Calculated properties

rhombohedral Ru (R-3m) was studied in DFT-r2SCAN, where its theoretical density equals 12.41 g/cm³, its average nearest-neighbor distance ⟨dNN⟩ equals 2.623 angstrom, its cell parameter a equals 2.701 angstrom, its lattice parameter c equals 19.27 angstrom and its ⟨dNN⟩ (Ru site, 12-fold coordination) equals 2.675 angstrom. Measurements on Ru (hexagonal close packed, P63/mmc) find a density of 12.2 g/cm³.

Within DFT-r2SCAN, tetragonal MoSiSb (P4/nmm) is found to have a theoretical density of 7.779 g/cm³, an average nearest-neighbor distance ⟨dNN⟩ of 2.646 angstrom, a cell parameter a of 3.606 angstrom, a lattice parameter c of 8.070 angstrom and a ⟨dNN⟩ (Mo site, 9-fold coordination) of 2.751 angstrom.

trigonal InAl₂BSb₄ (P3m1) was studied in DFT-r2SCAN, where its theoretical density equals 4.938 g/cm³, its average nearest-neighbor distance ⟨dNN⟩ equals 2.554 angstrom, its cell parameter a equals 4.261 angstrom, its lattice parameter c equals 14.26 angstrom and its average distance from the Sb site to the atoms in its nearest-neighbour shell equals 2.612 angstrom.

Within DFT-PBEsol, tetragonal TaW₂N₃ (P4/mmm) is found to have a theoretical density of 13.95 g/cm³, an average nearest-neighbor distance ⟨dNN⟩ of 2.055 angstrom, a cell parameter a of 4.145 angstrom, a lattice parameter c of 4.091 angstrom and a ⟨dNN⟩ (W site, 4-fold coordination) of 2.059 angstrom.

Within DFT-r2SCAN, CaPdAu6 (I4/mmm) is found to have a theoretical density of 15.33 g/cm³, an average nearest-neighbor distance ⟨dNN⟩ of 2.885 angstrom, a cell parameter a of 4.078 angstrom, a lattice parameter c of 17.30 angstrom and a ⟨dNN⟩ (Ca site, 12-fold coordination) of 2.949 angstrom.

Within DFT-PBEsol, orthorhombic Ge (Cmmm) (remark: doubtful) is found to have a theoretical density of 6.560 g/cm³ and a cell parameter a of 2.856 angstrom. As measured, Ge (Fd-3m) has a density of 5.3 g/cm³ (grey-white form).

Within DFT-r2SCAN, orthorhombic Mo (Ibam) is found to have a theoretical density of 10.01 g/cm³, an average nearest-neighbor distance ⟨dNN⟩ of 2.560 angstrom, a cell parameter a of 4.653 angstrom, a unit-cell parameter b of 8.069 angstrom, a lattice parameter c of 5.089 angstrom and an average distance from the Mo site to the atoms in its nearest-neighbour shell of 2.791 angstrom. In the lab, Mo (bc cubic, Im-3m) shows a density of 10.2 g/cm³ (293 K).

rhombohedral CaSnSe₂ (R-3m) was studied in DFT-PBEsol, where its theoretical density equals 4.989 g/cm³, its average nearest-neighbor distance ⟨dNN⟩ equals 2.962 angstrom, its cell parameter a equals 4.189 angstrom, its lattice parameter c equals 20.82 angstrom and its ⟨dNN⟩ (Ca site, 6-fold coordination) equals 2.947 angstrom.